DFT results

- hexagonal TiB2: r²SCAN (remark: doubtful) Drude plasma energy (mean over directions) 3.683 eV, Drude plasma energy (in the basal plane) 3.768 eV
- B2 IrAl, -0.5% biaxial strain parallel to (001): PBEsol Drude plasma energy (mean over directions) 4.346 eV, Drude plasma energy (in the basal plane) 4.273 eV, Drude plasma energy (along c) 4.488 eV, resistivity times mean free path, ρλ (mean over directions) 23.59 10⁻¹⁶ Ω m², resistivity times mean free path, ρλ (in the basal plane) 25.46 10⁻¹⁶ Ω m², resistivity times mean free path, ρλ (along c) 20.56 10⁻¹⁶ Ω m²
- beta-CuPd: r²SCAN Drude plasma energy (mean over directions) 5.964 eV, resistivity times mean free path, ρλ (mean over directions) 9.902 10⁻¹⁶ Ω m², Poisson's ratio (Hill average) 0.372
- rock-salt ScAs: PBEsol Drude plasma energy (mean over directions) 3.126 eV, resistivity times mean free path, ρλ (mean over directions) 37.44 10⁻¹⁶ Ω m², Poisson's ratio (Hill average) 0.242, longitudinal speed of sound in a polycrystal 5.826 km/s, transverse speed of sound in a polycrystal 3.400 km/s, elastic Debye temperature 415.0 K